Computed values

- amorphous InGaZnO4 of low density (5.24 g/cm³), Ga atom (bonded to 4 O at 1.77 to 1.93 Å), defect-free, quenched sample 1: HSE06 on r²SCAN geometries (remark: such values missed their lab check; a learned potential made the glass; the sign means little, as η is near 1) gallium-71 quadrupolar coupling C_Q 23.2 MHz